Compound, System, Method, Wiberg bond index between W and the ligand's phenolic O, Wiberg bond index (WBI) for W–O(carboxyl), min. Wiberg BO for W–O(oxo), Highest Wiberg bond index between tungsten and an oxo oxygen, Lowest W–OH Wiberg bond index, W–OH Wiberg bond order (highest value)
[WO2(C7H4O3)(OH)2]2- in aqueous media, "distorted octahedral, singlet, ligand bound by 1 carboxyl O and 1 phenolic O; ligand, in any protonation state: salicylate", ωB97M-V/SMD//B3LYP-D4 with no outer waters, 0.42, 0.30, 1.55, 1.58, 0.67, 0.68